Calculated properties

r2SCAN+rVV10 predicts that monoclinic ordered IrAs$_{0.5}$P$_{1.5}$ (P2$_1$) has a V/N of 16 Å³ per atom.